DFT results

With rVV10, we obtain for the S(Se) defect (site 2 of 4) in VMo3Se8 (Pmm2, #25) (12.5% S) a density of states N(E) averaged over approximately E_F ± 0.4 eV of 0.393 states/eV per atom.
Calculations on the H(i)^0 defect in Ag3Pd2Mg3 (P-62m, #189) (24-atom cell) with HISS yield a density of states N(E) averaged over approximately E_F ± 0.4 eV of 0.262 states/eV per atom.
With DFT (PBEsol), we obtain for NbTa2O6 (P42/mnm, #136) a density of states N(E) averaged over approximately E_F ± 0.4 eV of 0.306 states/eV per atom, a G_H of 108.9 GPa, a Young's modulus E in the Hill approximation of 286.2 GPa, a single-crystal elastic constant C11 of 342.9 GPa, a single-crystal elastic constant C12 of 259.6 GPa and a single-crystal elastic constant C13 of 167.2 GPa.
With rVV10, we obtain for Ni7Si (Fm-3m, #225) a density of states N(E) averaged over approximately E_F ± 0.4 eV of 1.286 states/eV per atom and a largest atomic spin magnetic moment of 0.564 μB.
With HSE06 hybrid DFT, we obtain for the Ga(Zn) defect (site 1 of 4) in Zn6CoIr (Pmm2, #25) (1 in 24) a density of states N(E) averaged over approximately E_F ± 0.4 eV of 0.326 states/eV per atom.
With DFT (PBEsol), we obtain for the Hf(Zr) defect (site 2 of 2) in V2Zr3C5 (R-3m, #166) (1 in 12) (remark: doubtful: the cell isn't fully relaxed) a density of states N(E) averaged over approximately E_F ± 0.4 eV of 0.382 states/eV per atom.
Calculations on a neutral Ag interstitial in Au2Ag (Cmcm) (36-atom cell) with HSE12 (remark: doubtful) yield a density of states N(E) averaged over approximately E_F ± 0.4 eV of 0.214 states/eV per atom.
Calculations on the Pd(Au) defect (12-fold site) in Cu2AgAu4 (Pbam, #55) (1 in 16) with HSE06 hybrid DFT yield a density of states N(E) averaged over approximately E_F ± 0.4 eV of 0.255 states/eV per atom.
With r²SCAN+SOC, we obtain for GaIrY (Pnma, #62) a density of states N(E) averaged over approximately E_F ± 0.4 eV of 0.551 states/eV per atom.
With DFT-LDA, we obtain for Ti substituting for Sn in NiAs-type SnCu (P63/mmc) (1 in 16) a density of states N(E) averaged over approximately E_F ± 0.4 eV of 0.441 states/eV per atom, a DOS spin polarization near E_F of 2.01 %, a total spin moment m_s of the cell of 0.315 μB and a largest atomic spin magnetic moment of 0.195 μB.
With AM05, we obtain for the Pd(In)^0 defect in In2Pd9Y (P4/mmm, #123) (24-atom cell) a density of states N(E) averaged over approximately E_F ± 0.4 eV of 0.883 states/eV per atom.
Calculations on Li substituting for Zn (site 3 of 3) in Sr5Zn6 (C2/m) (1 in 18) with r2SCAN meta-GGA yield a density of states N(E) averaged over approximately E_F ± 0.4 eV of 0.802 states/eV per atom.
Calculations on PdCoSb2 (P-3m1, #164) with LDA (VWN) yield a density of states N(E) averaged over approximately E_F ± 0.4 eV of 0.642 states/eV per atom.
With AM05, we obtain for Pd4ScBa2Sb3 (P-4m2, #115) a density of states N(E) averaged over approximately E_F ± 0.4 eV of 0.580 states/eV per atom.
With DFT (PBEsol), we obtain for the V(Ti)^0 defect (site 2 of 3) in Al8TaTi3 (Amm2, #38) (36-atom cell) a density of states N(E) averaged over approximately E_F ± 0.4 eV of 0.469 states/eV per atom.
With HSE06 hybrid DFT, we obtain for the C(O) defect in magnetite (iron(II,III) oxide) (Fd-3m, #227) (1 in 16) a density of states N(E) averaged over approximately E_F ± 0.4 eV of 0.110 states/eV per atom, a DOS spin polarization near E_F of -99.76 %, a total spin moment m_s of the cell of 52 μB and a largest atomic spin magnetic moment of 4.085 μB.
Calculations on the Si(Ga) defect in ordered Ga0.5Al0.5As (P-3m1, #164) (1 in 9) with DFT (PBEsol) yield a density of states N(E) averaged over approximately E_F ± 0.4 eV of 0.368 states/eV per atom.
With r2SCAN meta-GGA, we obtain for BaMg6Zn4 (P-6m2) a density of states N(E) averaged over approximately E_F ± 0.4 eV of 0.384 states/eV per atom.
With HSE06 hybrid DFT, we obtain for the V(Ag)^0 defect in AgAuMg2 (P4/mmm, #123) (32-atom cell) a density of states N(E) averaged over approximately E_F ± 0.4 eV of 0.252 states/eV per atom.
With BEEF-vdW, we obtain for MgLa2Sn8 (P4/mmm) a density of states N(E) averaged over approximately E_F ± 0.4 eV of 0.563 states/eV per atom.
Calculations on a neutral Al vacancy (site 1 of 3) in CoPtNi3Al3 (Pm) (24-atom cell) with optB88-vdW yield a density of states N(E) averaged over approximately E_F ± 0.4 eV of 0.720 states/eV per atom.
With HSE06 hybrid DFT, we obtain for Zr5Sb3S (P63/mcm, #193) a density of states N(E) averaged over approximately E_F ± 0.4 eV of 0.436 states/eV per atom.
With DFT (PBEsol), we obtain for ordered Mg0.5Zn0.25Cd0.25S0.75Se0.25 (P4/mmm, #123) a density of states N(E) averaged over approximately E_F ± 0.4 eV of 0.093 states/eV per atom, a G_H of 45.01 GPa, a Young's modulus E in the Hill approximation of 113.8 GPa, a single-crystal elastic constant C11 of 142.4 GPa, a single-crystal elastic constant C12 of 50.68 GPa and a single-crystal elastic constant C13 of 47.86 GPa.
With r2SCAN meta-GGA, we obtain for the Rh(Cu) defect in auricupride (Cu3Au) (8.33% Rh) a density of states N(E) averaged over approximately E_F ± 0.4 eV of 0.325 states/eV per atom.
Calculations on δ′-dititanium nitride with LAK yield a density of states N(E) averaged over approximately E_F ± 0.4 eV of 0.476 states/eV per atom.
Calculations on Pb3SnCd2Be2As8 (C2, #5) with DFT (PBEsol) yield a density of states N(E) averaged over approximately E_F ± 0.4 eV of 0.142 states/eV per atom and an energy relative to the composition-weighted average of BeCdSn2As4 and BeCdPb2As4 in their I-4 forms of -1.948 meV per atom.
With r2SCAN meta-GGA, we obtain for AlPtY2 (P4/mmm, #123) a density of states N(E) averaged over approximately E_F ± 0.4 eV of 0.434 states/eV per atom.
Calculations on ZnNi3Sc2 (P63/mmc, #194) with DFT (PBEsol) yield a density of states N(E) averaged over approximately E_F ± 0.4 eV of 0.652 states/eV per atom, a G_H of 56.68 GPa, a Young's modulus E in the Hill approximation of 149.9 GPa, a single-crystal elastic constant C11 of 240.9 GPa, a single-crystal elastic constant C12 of 76.49 GPa and a single-crystal elastic constant C13 of 96.49 GPa.
With r2SCAN meta-GGA, we obtain for LaRhNiP2 (Cmme) a density of states N(E) averaged over approximately E_F ± 0.4 eV of 0.478 states/eV per atom.
With DFT-LDA, we obtain for LaYRu2Si2 (P4mm) a density of states N(E) averaged over approximately E_F ± 0.4 eV of 0.661 states/eV per atom.
With DFT (PBEsol), we obtain for MnNi3Sn8 (P422) a density of states N(E) averaged over approximately E_F ± 0.4 eV of 0.557 states/eV per atom, a DOS spin polarization near E_F of -18.22 %, a largest atomic spin magnetic moment of 2.424 μB and an energy relative to the composition-weighted average of NiSn2 and MnSn2 in their I4/mcm forms of 15.93 meV per atom.
Calculations on the V(N)^0 defect in AuMg3N (Pm-3m, #221) (40-atom cell) with HISS (remark: doubtful) yield a density of states N(E) averaged over approximately E_F ± 0.4 eV of 0.282 states/eV per atom.